Calculated properties

Task: estimate the HSE06+D3 result for monoclinic S2 Se1 Ti2 [C2/c].
Answer: mass density 4.31 g cm⁻³